Simulation summary

compound	symmetry	system	method	remark	result
RhPd8	I4/mmm	-	GGA-PBEsol	-	mean atomic volume 14.4 Å^3/atom
Co$_7$Rh	Fm-3m	Pt incorporated on the Rh sublattice (Pt$_{\mathrm{Rh}}$), 1 of 4 replaced	GGA-PBEsol	-	D(E) averaged from about 0.4 eV below to about 0.4 eV above E$_F$ 1.213 states/eV per atom; spin polarization near E$_F$ -50.96 %; M$_{tot}$ per cell 49.21 μB; largest atomic spin magnetic moment 1.834 μB
AlPt$_5$	C2/m	Zn incorporated on the Pt sublattice (Zn$_{\mathrm{Pt}}$) (site 2 of 3), 1 of 30 replaced	GGA-PBEsol	-	D(E) averaged from about 0.4 eV below to about 0.4 eV above E$_F$ 0.715 states/eV per atom
GeTiTe$_3$	R-3	atomically thin sheet, number of layers: 1	HSE06+D3(BJ)	doubtful: it includes the strain energy of another functional's geometry	formation enthalpy -0.31 eV/atom
ordered LaCuGe$_{0.5}$Sn$_{0.5}$	P-6m2	(11-20)-oriented surface, d$_{slab}$ = 8.8 Å	GGA-PBEsol	-	electron work function 3.63 eV
AgTi$_2$Zr$_3$	P4/mmm	(110)-oriented surface, d$_{slab}$ = 6.5 Å	GGA-PBEsol	-	electron work function 3.91 eV
VTi$_2$ZrN$_4$	R-3m	(11-20)-oriented surface, d$_{slab}$ = 4.5 Å	PBEsol+DMFT	-	largest screened d-shell local moment in the paramagnetic phase 0.328 μB; largest unscreened (instantaneous) d-shell local moment 1.771 μB; quasiparticle mass renormalization 1.192
InHg$_2$RbTe$_4$	I222	(010)-oriented surface, d$_{slab}$ = 4.4 Å	mTASK	-	ionization energy 5.55 eV
Sn$_6$V$_6$Gd	P6/mmm	Bi incorporated on the Sn sublattice (Bi$_{\mathrm{Sn}}$) (6-fold site), 1 of 18 replaced	r²SCAN	-	D(E) averaged from about 0.4 eV below to about 0.4 eV above E$_F$ 0.575 states/eV per atom; spin polarization near E$_F$ -4.77 %; M$_{tot}$ per cell 20.79 μB; largest atomic spin magnetic moment 7.171 μB
Sn$_4$VSe$_{10}$	C2/m	atomically thin sheet, number of layers: 1	rVV10	-	D(E) averaged from about 0.2 eV below to about 0.2 eV above E$_F$ 0.313 states/eV per atom; spin polarization near E$_F$ 51.67 %; largest atomic spin magnetic moment 1.037 μB
SrZrAs2O8	C2/m	-	GGA-PBEsol	-	mean atomic volume 15.1 Å^3/atom
TiRb$_2$Br$_4$I$_2$	C2/m	(010)-oriented surface, d$_{slab}$ = 3.7 Å	HSE	-	surface energy per unit area 0.07 J m-2
Ca2Mg2Cu	-	(11-20) film, about 8 Å thick (on the ordered crystal's own axes), with Sr for the outermost Ca	AM05	-	calculated E$_{gap}$ 0.00 eV
SnZn$_8$Cu$_4$	C2/m	-	HISS	-	D(E) averaged from about 0.4 eV below to about 0.4 eV above E$_F$ 0.240 states/eV per atom
Mg3WN4	C2/m	-	HSE	-	average distance between W and its 4 nearest neighbours 1.880 Å
hexagonal magnesium boronitride	-	Ta incorporated on the Mg sublattice (Ta$_{\mathrm{Mg}}$) (3-fold site), 1 of 24 replaced	GGA-PBEsol	doubtful	substitution energy E$_{sub}$ 2.14 eV
PaRu2In	I4/mmm	Sn substituting for In, under -0.8% of biaxial strain in the (001) plane, 25% Sn	GGA-PBEsol	doubtful: the average over energy may be far from the value at the Fermi level itself, and can even change the other way	D(E) averaged from about 0.4 eV below to about 0.4 eV above E$_F$ 1.099 states/eV per atom
In$_3$La$_4$	R-3	-	r²SCAN+SOC	doubtful: it includes the strain energy of another functional's geometry	formation enthalpy -0.56 eV/atom
InZrSc	P6$_3$/mmc	-	HSE	-	calculated E$_{gap}$ 0.00 eV
CoLiRb$_2$Cl$_6$	P-3m1	-	PET-OMat-S (machine-learned potential)	-	softest optical mode frequency at q = 0 (negative if unstable) 45.56 cm^-1
TlSe-type In$_{0.5}$Ga$_{0.5}$Te	-	-	r²SCAN	-	length of lattice vector a 8.545 Å; unit cell dimension c 6.784 Å
Ti2Mo2SeTe7	P3m1	P substituting for Te (site 2 of 7), 1 in 21	HISS	-	D(E) averaged from about 0.4 eV below to about 0.4 eV above E$_F$ 0.154 states/eV per atom
La6Sn2Te3S	P-1	neutral H interstitial, 36-atom cell, from the pure elements	BEEF-vdW	doubtful: it includes the strain energy of another functional's geometry	formation energy E$_f$ -0.19 eV
WV	P4/nmm	(001)-oriented surface, d$_{slab}$ = 12.2 Å	r²SCAN+SOC	doubtful: it includes the strain energy of another functional's geometry	surface energy per unit area 4.07 J m-2
Ni$_2$ScP$_2$	I4/mmm	(100)-oriented surface, d$_{slab}$ = 3.7 Å	r²SCAN	-	average nearest-neighbour interatomic distance 2.257 Å; slab thickness d between the centres of the outermost atoms 2.202 Å; minimum atomic pair distance r$_{min}$ 2.171 Å
Ni$_2$CoV$_2$Si$_4$	P3m1	-	r²SCAN	-	D(E) averaged from about 0.4 eV below to about 0.4 eV above E$_F$ 0.487 states/eV per atom; spin polarization near E$_F$ 28.19 %; largest atomic spin magnetic moment 0.742 μB
Cu2CdGeTe4	I-42m	Mo substituting for Cd, 1 in 5	GGA-PBEsol	doubtful: the moment doesn't fit the electron count, so bands are partly filled on this k-mesh	M$_{tot}$ per cell 1.5 μB; largest atomic spin magnetic moment 0.864 μB
Ir$_3$MoZr$_4$	I4/mmm	neutral Zr vacancy (V$_{\mathrm{Zr}}$), 32-atom simulation cell, with respect to the elemental phases	HSE	doubtful: it includes the strain energy of another functional's geometry	formation energy E$_f$ 4.17 eV
La5Ru2Sn	Fmmm	neutral O interstitial, 32-atom cell	GGA-PBEsol	-	D(E) averaged from about 0.4 eV below to about 0.4 eV above E$_F$ 0.799 states/eV per atom
Tl2ZrF6	P-3m1	In substituting for Tl, 1 in 6	LAK	-	calculated widest gap in the density of states around E$_F$ 4.000 eV; calculated gap between the highest occupied and lowest unoccupied levels 4.000 eV
KRhSe2	P-3m1	(10-10) surface, 9.9 Å film	PET-MAD-S 1.6 (machine-learned potential)	-	surface energy per unit area 0.51 J m-2
Y$_4$Ge$_2$N	I4/mmm	(001)-oriented surface, d$_{slab}$ = 15.1 Å	optB88-vdW	-	electron work function 2.95 eV